Simulation summary

Task: estimate the HSE06 result for orthorhombic SO2 in Ama2, No. 40 (remark: doubtful: it includes the strain energy of another functional's geometry).
Answer: formation enthalpy -0.8 eV atom⁻¹

Q: What does PET-OMAD-S (machine-learned potential) give for tetragonal KAgTe in P4/nmm, No. 129?
A: The lowest optical-branch frequency at the BZ center (negative for an imaginary mode) is 24.98 cm-1.

Task: estimate the r2SCAN result for monoclinic HfZrO4 in Pc, No. 7.
Answer: lowest optical-branch frequency at the BZ center (negative for an imaginary mode) 108.8 cm-1

Q: What does r2SCAN give for Cu3Au-type MnNi3 (-0.8% isotropic strain within the (001) plane)?
A: The electronic density of states near the Fermi level (within about 0.2 eV) is 0.481 states/eV per atom, the Fermi-surface average of vF is 4.680 10⁵ m/s, the DOS spin polarization near EF is -23.44 %, the largest local magnetic moment (spin contribution) is 3.605 Bohr magnetons, the strain energy Es is 1.195 meV per atom and the avg. in-plane stress (+ = tension) is -2.189 GPa.
When unstrained MnNi3 (Pm-3m) is measured, the ordered moment is 3.2 μB (for Mn, ordered alloy).

Task: estimate the PBEsol result for orthorhombic MgZnS2 in Pna21, No. 33 (+0.5% isotropic strain within the (001) plane).
Answer: lowest optical-branch frequency at the BZ center (negative for an imaginary mode) 71.22 cm-1, mean clamped-ion dielectric constant 4.983 and long-wavelength index of refraction (isotropic average) 2.232

Q: What does r2SCAN give for monoclinic Cu2InScO4 in C2/m, No. 12?
A: The formation enthalpy is -2.0 eV atom⁻¹.

Task: estimate the MACE-MPA-0 (machine-learned potential) result for cubic MnIrPtAl in F-43m, No. 216.
Answer: lowest optical-branch frequency at the BZ center (negative for an imaginary mode) 120.0 cm-1

Task: estimate the r2SCAN result for tetragonal ScHfZnCd in P4mm, No. 99.
Answer: mass per unit volume 8.495 g/cc, mean nearest-neighbor separation 2.901 angstrom, unit-cell parameter a 3.285 angstrom, lattice constant c 7.266 angstrom and average Cd-site bond length (12 nearest neighbors) 3.123 angstrom